First-principles data

According to PET-OMat-S (machine-learned potential), Ta2WRu in P4/mmm (+3% [110] uniaxial strain) has a volume per atom of 17 Å³/atom.